First-principles data

crystal; symmetry; case; method; result
MgCaP(100); I4/mmm; d_slab = 6.1 Å; DFT (r2SCAN); calculated band gap 0.00 eV
ReW3Se7Te; Pm; P atom occupying a Se lattice site (P(Se)) (site 1 of 7), 7.14% P-doped; r²SCAN+SOC; average DOS within approximately ±0.4 eV of the Fermi level 0.184 states/eV per atom